DFT results

## tetragonal Cs₃InF₆ [I4/mmm]
r²SCAN results
formation energy: -2.93 eV/atom

## orthorhombic ordered InP₀.₆Sb₀.₄ [Imm2]
PBEsol results
formation energy: -0.12 eV/atom

## GeSi2 [Cmcm]
OFR2 results
remark: doubtful: it includes the strain energy of another functional's geometry
formation energy: 0.51 eV/atom

## trigonal AlPbSb [P3̄m1]
MACE-MPA-0 (machine-learned potential) results
remark: doubtful: it relaxed to a cell whose proportions differ from the given one's by over 8%
formation energy: 0.09 eV/atom

## tetragonal SiIn [I4̄m2]
PBEsol results
formation energy: 0.35 eV/atom

## Sr2MgTe3 [P-3m1], P-3m1 order with 17% unlike pairs
HSE06 results
formation energy: -1.58 eV/atom

## trigonal ordered HfS₁.₂₅Te₀.₇₅ [P3m1]
LDA results
remark: doubtful: it includes the strain energy of another functional's geometry
formation energy: -1.38 eV/atom

## Ti2ZrMoTe8 [P2/m]
LDA results
remark: doubtful: it includes the strain energy of another functional's geometry
formation energy: -0.54 eV/atom

## orthorhombic Cu₄CdHgBr₈ [Amm2]
LDA results
formation energy: -0.65 eV/atom

## tetragonal ordered Cr₂Al₀.₅Ga₀.₅ [P4/nmm]
r²SCAN results
remark: doubtful: a missing or small moment may come from starting with too little spin, or none
formation energy: 0.08 eV/atom

## monoclinic Ba₂Ag₂Bi₂Se₃S₃ [Pm]
MACE-MPA-0 (machine-learned potential) results
formation energy: -0.89 eV/atom

## monoclinic Tl₂AsGeH [P2₁/m]
rev-vdW-DF2 results
formation energy: 0.11 eV/atom